Calculated properties

compound  symmetry  system  method  result
NbAl  P21/m  on the lattice of VAl  r2SCAN  average DOS within approximately ±0.2 eV of the Fermi level 0.549 states/eV per atom; avg. Fermi velocity vF 4.293 10⁵ m/s; isotropically averaged Drude plasma energy 5.245 eV; (ρλ)_avg over directions 9.910 10⁻¹⁶ Ω m²
Sn2HfS5Se  Cm  uniaxial strain ∥ [001]: -1.5%  r²SCANh  computed Eg^dir 1.755 eV